fcc Pd: theory against experiment

### Density
| source | value | notes |
|---|---|---|
| LDA | 12.46 g/cm³ | calculated |
| r2SCAN+rVV10 | 11.97 g/cm³ | calculated |
| PBE | 11.54 g/cm³ | calculated |
| PBEsol | 12.15 g/cm³ | calculated |
| r2SCAN | 11.8 g/cm³ | calculated |
| expt. | 12 g/cm³ | cubic, 293 K |
| expt. | 12.02 g/cm³ | cubic, 293 K |
| expt. | 12.023 g/cm³ | 296 K, annealed |
| expt. | 11.9 g/cm³ | - |

### Shear modulus
| source | value | notes |
|---|---|---|
| EAM (force field) | 49.38 GPa | calculated |
| PBE | 43.39 GPa | calculated |
| LDA | 57.05 GPa | calculated |
| RPBE | 38.69 GPa | calculated |
| vdW-DF3-opt2 | 47.8 GPa | calculated |
| BLYP | 27.63 GPa | calculated |
| PET-OMat-S (machine-learned potential) | 36.21 GPa | calculated |
| r2SCAN | 41.78 GPa | calculated |
| GFN1-xTB (tight binding) | 8.47 GPa | calculated |
| rSCAN | 42.46 GPa | calculated |
| PBEsol | 53.15 GPa | calculated |
| SevenNet-0 (machine-learned potential) | 44.51 GPa | calculated |
| r2SCAN+D4 | 60.1 GPa | calculated |
| PBE+D3 | 50.9 GPa | calculated |
| expt. | 48 GPa | polycrystal, 298 K |
| expt. | 48.1 GPa | 293 K |

### Melting point
| source | value | notes |
|---|---|---|
| r2SCAN | 1528 K | calculated |
| PBEsol | 1784 K | calculated |
| expt. | 1556 °C, or 1829 K | - |

### Young's modulus
| source | value | notes |
|---|---|---|
| PBE | 119.9 GPa | calculated |
| r2SCAN+D3 | 170 GPa | calculated |
| PBEsol | 146.8 GPa | calculated |
| BEEF-vdW | 126 GPa | calculated |
| SevenNet-l3i5 (machine-learned potential) | 144 GPa | calculated |
| revTPSS | 151.6 GPa | calculated |
| LAK | 73.41 GPa | calculated |
| LDA | 158.2 GPa | calculated |
| vdW-DF-cx | 140.1 GPa | calculated |
| MEAM (force field) | 137.6 GPa | calculated |
| SevenNet-0 (machine-learned potential) | 122.5 GPa | calculated |
| r2SCAN | 116.7 GPa | calculated |
| PW91 | 114.3 GPa | calculated |
| vdW-DF2 | 70.22 GPa | calculated |
| expt. | 117 GPa | fcc |
| expt. | 121 GPa | - |
| expt. | 124 GPa | fcc |
| expt. | 123 GPa | polycrystal, conventional grain size |

### Curie-Weiss temperature
| source | value | notes |
|---|---|---|
| r2SCAN | 522 K | calculated |
| expt. | -578 K | fitted above 1000 K |
| expt. | -228 K | fcc, from high-temperature Curie-Weiss fit |

### Bulk modulus
| source | value | notes |
|---|---|---|
| PBEsol | 205.2 GPa | calculated |
| vdW-DF3-opt2 | 183 GPa | calculated |
| PBE+rVV10L | 181 GPa | calculated |
| optB88-vdW | 170.4 GPa | calculated |
| LDA | 228 GPa | calculated |
| r2SCAN | 185.7 GPa | calculated |
| AM05 | 204.7 GPa | calculated |
| PW91 | 169.3 GPa | calculated |
| PET-MAD-S 1.6 (machine-learned potential) | 174.2 GPa | calculated |
| r2SCAN, Reuss's bound at 300 K | 171 GPa | calculated |
| MS2 | 201.7 GPa | calculated |
| PBE | 168.9 GPa | calculated |
| CHGNet 0.3.0 (machine-learned potential) | 161.2 GPa | calculated |
| revPBE+D3 | 203 GPa | calculated |
| expt. | 176 GPa | polycrystal |
| expt. | 187 GPa | fcc |
| expt. | 189 GPa | fcc, 293 K, adiabatic |
| expt. | 184 GPa | fcc |